Calculations on hafnium lead carbide MAX phase with r²SCAN yield a volume per atom of 17.9 Å³/atom.
With r²SCAN, we obtain for Ba$_{5}$OS$_{4}$ (I4, #79) an E$_{f}$ of -2.44 eV per atom.